DFT results

- ZnGeN2 (zinc germanium nitride) (R3m), (11-20) facet, thickness t = 9.7 Å: DFT (PBE) average distance from each atom to its closest neighbor 1.866 angstrom, distance between the top and bottom atomic planes of the slab 8.676 angstrom, separation of the closest pair of atoms 1.755 angstrom